First-principles data

r2SCAN meta-GGA run on PaAuSi (P-6m2, No. 187) finished: mass density = 12.34 g/cm^3, cohesive energy = 5.32 eV/atom, DOS at the Fermi level = 0.156 per eV per atom
r2SCAN meta-GGA run on inverse spinel Cd2SnO4 (Imma, No. 74) finished: mass density = 6.91 g/cm^3, E_compound − E_competing phases = 28 meV atom⁻¹, cohesive energy = 3.92 eV/atom
DFT (PBE) run on SrPdO3 (Cmcm, No. 63) finished: mass density = 6.36 g/cm^3, cohesive energy = 4.35 eV/atom
r2SCAN meta-GGA run on SbO2 (P42/mnm, No. 136) finished: mass density = 6.28 g/cm^3, E_compound − E_competing phases = 290 meV atom⁻¹, cohesive energy = 3.95 eV/atom, DOS at the Fermi level = 0.30 per eV per atom [lab value: SbO2 (cervantite, Pna21): density = 6.64 g/cm³ (synthetic); SbO2 (phase not stated): cohesive energy = 4.1853 eV per atom (0 K)]